First-principles data

Zn-alloyed SrHfO3 perovskite with 1 Zn on the Sr sublattice per 8 formula units, stress-free, space group Pm, pseudocubic axes a ≤ b ≤ c, single domain at 0 K and fixed strain by DFT (LDA) (remark: the same calculation in r2SCAN+rVV10 missed its lab check) => smallest principal value of the zero-frequency dielectric tensor 22.7, intermediate principal value of the static permittivity tensor 25.3, static relative permittivity εr (maximum principal value) 27.3